Calculated properties

At the r2SCAN+rVV10 level, cubic Cr3Mo5 (Im-3m, #229) shows an enthalpy of formation of 0.18 eV per atom.